Computed values

With DFT (PBEsol), we obtain for Zn7S5Se2 [C2/m] a lowest optical-branch frequency at the BZ center (negative for an imaginary mode) of -85.63 cm-1.
With DFT (r2SCAN), we obtain for BaAg2Pd [Cmcm] an atomic volume of 24.9 Å³ per atom.
With hybrid DFT (HSE06), we obtain for GaB4As3PSb [P1] (at 12 GPa) a theoretical Eg (direct) of 2.330 eV and a hole effective mass (harmonic mean over directions) of 0.237 mₑ.
With r2SCAN+D3(BJ)-ATM, we obtain for the Y-Cu-Sn compound YCu2Sn2 [P4/nmm] (+2% biaxial strain in the (001) plane, other dimensions held) (remark: doubtful) a near-Fermi-level density of states (DOS, window half-width ≈ 0.2 eV) of 0.303 states/eV per atom.